First-principles data

1. LiInO2 (lithium indium oxide) [R-3m, rhombohedral], -0.75% uniaxial strain along [0001]: DFT (PBEsol) atomic volume 10.8 Å3/atom
2. GeSeSnTe [Pmn21, orthorhombic], +0.75% uniaxial strain along [100]: HSE06@PBE calculated band gap 0.67 eV